When La4SnBi2Te (space group I-4m2, no. 119) is calculated with r2SCAN+rVV10, the permittivity at 633 nm (ε1) is 8.0 and the permittivity at 633 nm (ε2) is 10.
We ran r2SCAN meta-GGA on MnIrPtGa (space group I-4m2) and found that its permittivity at 633 nm (ε1) is 12 and its permittivity at 633 nm (ε2) is 29.
We ran r2SCAN meta-GGA on Zr2RuPd (space group P4/mmm, no. 123) and found that its permittivity at 633 nm (ε1) is -1.3 and its permittivity at 633 nm (ε2) is 18.
We ran r2SCAN meta-GGA on MoPd (space group Pmma) and found that its permittivity at 633 nm (ε1) is 0.22 and its permittivity at 633 nm (ε2) is 33.